Calculated properties

Formula  Space group  System  Theory  Remark  Result
Mo((CH$_{3}$)$_{3}$CN)2(N(CH$_{3}$)$_{2}$)2* → Mo((CH$_{3}$)$_{3}$CN)2(CH$_{3}$NCH$_{2}$)(N(CH$_{3}$)$_{2}$)* + H* on Mo(321) with 9.0 NH/nm² preadsorbed  -  cell cross-section 1.67 nm^2  harmonic transition-state theory on r2SCAN+rVV10//rev-vdW-DF2  the same calculation in rev-vdW-DF2 missed its lab check on clean surfaces' barriers; the layer rearranges into a higher form than its reference, and a lower one may exist; the search may have missed a lower arrangement of the layer; any barrier to entering the layer is left out; may be too fast, as any rise to the separated fragments isn't counted  log10 of the reaction probability per collision from the gas (300 °C, if the layer doesn't block it) 0.0
clean GaN(10-10) surface  -  ordered monolayer of the phosphonic acid C7H9O3P (R-PO(OH)2 → RPO3H* + H*, R = benzyl, H* on a surface anion)  optB88-vdW on rev-vdW-DF2 geometries  this kind of calculation missed its lab check; at one density or more, protons moved, so the layer isn't quite the equation's product  packing density with the lowest energy per molecule (out of 2.43, 3.04 and 4.06) 2.43 molecules/nm²
cyclo[CCHCHCHCHCH] adsorbed on Si-terminated Mo3Si(110) precovered with 17.7 Si per nm²  -  cell cross-section 1.35 nm^2  rev-vdW-DF2  the surface itself rearranges; the search may have missed a lower arrangement of the layer  net Bader charge on the adsorbate -0.66 e; work function change on adsorption -0.45 eV; highest harmonic wavenumber of the adsorbate 3099 cm-1
cubic Sc$_{2}$O$_{3}$  Ia-3  Na on the Sc site, 8a site, 6-fold coordinated by O, average neighbour distance 2.12 Å, at the chemical potentials giving the lowest formation energy, μ_Na = -2.26 eV and μ_Sc = -8.01 eV referenced to the elements  r2SCAN with HSE06 band edges  not checked against measurements  formation energy with Fermi level at valence band top (charge +2) 2.97 eV; formation energy with Fermi level at valence band top (charge +1) 3.56 eV; formation energy with Fermi level at valence band top (charge 0) 4.00 eV; formation energy with Fermi level at valence band top (charge -2) 6.01 eV; formation energy with Fermi level in mid gap 0.32 eV
tantalum atom replacing selenium in a free-standing 2H-WSe$_{2}$ monolayer  -  -  HSE06  not checked against measurements  formation energy when neutral (from bcc Ta and solid Se) 5.02 eV
HfB2  P6/mmm  Co migration by the vacancy mechanism, on Hf's site, paired with a vacancy of Hf, rich limits set by the pure elements or spontaneous vacancies, ignoring other compounds  RPBE on r2SCAN geometries  the same calculation in r2SCAN missed its lab check; may not be converged with the cell's size; an upper bound; diffusion in real samples may be far faster  activation energy of diffusion with equilibrium vacancies (Hf-rich) 8.80 eV; activation energy of diffusion with equilibrium vacancies (B-rich) 5.87 eV
4H-SiC  P63mc  C on Si's site next to Mg on Si's site, 4H polytype, charge -2, C1 symmetry, local vibrational mode: the 2nd highest of 4, mostly of atoms other than the defect's C, in a phonon gap  r2SCAN  its lab check passed, but had no case like this  harmonic wavenumber 680 cm-1; harmonic wavenumber (¹³C in place of ¹²C at the defect's C) 677 cm-1
AlN  -  Cr on the Al site, charge 0, spin 3/2, about Cs symmetry, nucleus: Al with 4 N at 1.88 to 1.90 Å, 3.13 Å from the atom with the most spin, mean of 2 alike  DD-PBE0 on HSE06 geometries  the isotropic part lacks core polarization  isotropic ²⁷Al hyperfine coupling a 8.89 MHz; axial ²⁷Al hyperfine coupling b (A∥ = a + 2b) 0.80 MHz
CuInP$_{2}$S$_{6}$-type CuSbP$_{2}$Se$_{6}$ monolayer  -  nonpolar reference, fully relaxed  r2SCAN+rVV10  not checked against measurements  energy relative to the polar form 96.91 meV per 10-atom cell
low quartz (SiO$_{2}$)  -  Mg–Li defect pair ($\mathrm{Mg_{Si}}$–$\mathrm{Li_{i}}$), charge +1, spin 1, about C2 symmetry, nucleus: Si with 4 O at 1.59 to 1.68 Å, 1.68 Å from the atom with the most spin, mean of 2 alike  DD-PBE0 on HSE06 geometries  the ground state is unsure  net spin on the atom (in its Voronoi cell) -0.010 electrons
thermal ALD of Rh on Rh(211) from Rh(hfac)(CO)2, then O2, then H2  -  doses: 10 Pa for 2 s then 100 Pa for 10 s then 100 Pa for 10 s, with 5 s purges, hfac: hexafluoroacetylacetonate  a mean-field microkinetic model on RPBE//rev-vdW-DF2 (worse than guessing on published processes)  this model missed its lab check; every site acts as a step edge in the model; the precursor already loosens a ligand as it lands; the model has no sink for the precursor's carbon, so any that stays limits growth; saturation is unsure, as dense layers rebuild the surface  lowest temperature of the ALD window (scanned from 50 to 400 °C) 275 °C
amorphous Ga-Zn oxide (Ga:Zn = 1:1)  -  O atom (bonded to 1 Ga and 2 Zn at 1.88 to 1.92 Å), defect-free, quenched sample 6  r2SCAN  such values missed their lab check; a learned potential made the glass  quadrupole coupling C_Q of ¹⁷O 4.34 MHz; field-gradient asymmetry η 0.66
shorted FeCAP made of (001)-oriented Pca21 Hf$_{0.5}$Zr$_{0.5}$O$_{2}$ and (100)-oriented, oxygen-terminated IrO$_{2}$ electrodes  -  8 cation planes thick, ordered alloy, rutile IrO2 strained to fit the film, abrupt single-domain model, polarization counted from cubic fluorite, with 1 O removed for each outermost cation at its top interface, polarized toward the top interface  r2SCAN+rVV10  not checked against measurements; some inner layers became tetragonal or distorted; an electrode reconstructed  out-of-plane electric field in the film (negative if it opposes the polarization) -11.0 MV/cm
BN  F-43m  Mg on B's site, charge +1, spin 1, about C3v symmetry, nucleus: N with 3 B at 1.51 to 1.53 Å and 1 Mg at 1.85 Å, with the most spin, mean of 3 alike  r2SCAN on HSE06 geometries  probably depends on the cell's size  quadrupole coupling eQVzz/h of ¹⁴N -1.38 MHz; net spin on the atom (in its Voronoi cell) 0.222 electrons
sinoite (Si$_{2}$N$_{2}$O)  -  B–O defect pair ($\mathrm{B_{Si}}$–$\mathrm{O_{N}}$), charge +1, spin 1/2, about C1 symmetry, nucleus: O with 2 Si at 1.65 Å, part of the defect, 2.98 Å from the atom with the most spin  HSE06  -  principal ¹⁷O hyperfine value (smallest in size) 0.08 MHz; principal ¹⁷O hyperfine value (middle in size) 1.03 MHz; principal ¹⁷O hyperfine value (largest in size) 1.17 MHz; core-polarization part of the isotropic ¹⁷O hyperfine coupling 0.06 MHz
Si  -  substitutional Ba, 300 K, 1E20 defects/cm3, defect charge +1 e, 1 unpaired e⁻, Ba relaxed away from the ideal site, RTA solution without free-carrier scattering  r2SCAN + T-matrix and Boltzmann transport  this method missed its lab check on dopants that give free carriers; leaves out scattering by the defect's spin or reorientation; rough, as an atom is too loosely held to be harmonic  phonon frequency (below which 50% of the heat is carried) 3.1 THz; phonon mean free path (below which 50% of the heat is carried) 47 nm
hydroxylated wurtzite ZnO(0001), with 5.6 bridging OH per nm²  -  etch step *Zn + *OH + HF(g) + HF(g) → *Zn-F + HF(g) + H2O(g) (HF turning OH into H2O, with a second HF as the proton's relay), 1.08 nm² cell  rev-vdW-DF2//r2SCAN+rVV10  not checked against measurements; the polar slab has an unscreened field  reaction energy (from the separated reactants to the separated products) -0.37 eV; reaction energy (from the separated reactants to the separated products, at the best site found) -0.47 eV
clean Ta(110)  -  surface Ta atom (bonded to 10 Ta, and to O and C of the adsorbate; 0.1 Å above the adsorbate-free surface's top heavy atom; one of 5 alike) beside the adsorbed product of the step Mo(CO)6 → Mo(CO)5* + CO*, areal coverage of 0.81 per square nanometer  r2SCAN+rVV10  the product may have lower forms  shortest bond length Ta-Ta 2.81 Å; longest bond length Ta-Ta 3.38 Å; bond length Ta-O (to the adsorbate) 2.23 Å; bond length Ta-C (to the adsorbate) 2.35 Å
regular Si-O bond near the interface of HfO$_{2}$/SiO$_{2}$ on a Si$_{0.75}$Ge$_{0.25}$(001) layer strained to Si  -  1.7 Å into the amorphous SiO2 from interface 1, the upper (001) face of Si0.75Ge0.25 against SiO2, total charge 0, reaction: among the atoms of Si-O + H2O, a step that breaks Hf-O and O-H and forms O-H and Si-O  HSE06  one path at one site in one model; a more direct path may be much lower; an end point may not be fully relaxed; not checked against measurements  energy of the transition state relative to the neutral site alone and H2O in the gas 1.53 eV
amorphous InGaZnO_x (In/Ga/Zn molar ratio 1/1/2)  -  O atom (bonded to 1 In, 1 Ga and 3 Zn; to 1 In, 1 Ga and 2 Zn without the defect; 3.19 Å from the defect) at an O vacancy (charge +2; the missing O was bonded to 4 In; nearest metals In at 2.3 Å, In at 2.4 Å, In at 2.4 Å, Zn at 2.8 Å and In at 3.3 Å)  LAK on r2SCAN geometries  such values missed their lab check; a learned potential made the glass; includes a lasting rearrangement of the glass  quadrupole coupling C_Q of ¹⁷O 2.74 MHz
lone Mg adatom on TiN(111) with O filling all the sites that the next N layer would occupy  -  -  r2SCAN+rVV10  an idealized termination  distance to the nearest O atom (at the easiest hop's saddle) 1.97 Å; height above the clean surface's outermost atom (at the easiest hop's saddle) 1.47 Å; Bader charge (at the easiest hop's saddle) 1.36 e; magnitude of its Hirshfeld spin moment (at the easiest hop's saddle) 0.44 μB
bare amorphous Al2O3  -  N atom (bonded to H and 2 C, and to Al of the surface) of intact adsorbed HNMe2, coverage 0.90 per nm²  PBEsol ΔSCF on r2SCAN+rVV10 geometries  one small patch, and a learned potential made the glass  core-level N 1s binding energy (from the vacuum level of the adsorbate-free surface, calibrated to one measured line) 406.86 eV
InP  -  Mg–vacancy defect pair ($\mathrm{Mg_{In}}$–$\mathrm{v_{P}}$), charge +1, spin 1/2, about C3v symmetry, nucleus: In with 4 P at 2.55 to 2.59 Å, 4.03 Å from the atom with the most spin, mean of 3 alike  r2SCAN on HSE06 geometries  this charge is never the stable one; the isotropic part lacks core polarization; in a test radical the isotropic part was over 25% off the all-electron value  isotropic ¹¹⁵In hyperfine coupling a 26.7 MHz; axial ¹¹⁵In hyperfine coupling b (A∥ = a + 2b) 2.98 MHz
amorphous InGaZnO_x (In/Ga/Zn molar ratio 3/1/2)  -  Ga atom (bonded to 4 O; 3.38 Å from the defect) at interstitial H (charge -1; as a hydroxyl; nearest metals Zn at 2.4 Å, Zn at 2.5 Å, Ga at 2.9 Å, Ga at 3.2 Å and In at 3.3 Å)  HSE06 on r2SCAN geometries  such values missed their lab check; a learned potential made the glass; it may ionize in a larger cell; metals trap two of the electrons, and in HSE06 such forms are almost never as stable as charge +1; includes a lasting rearrangement of the glass  quadrupole coupling C_Q of ⁷¹Ga 14.8 MHz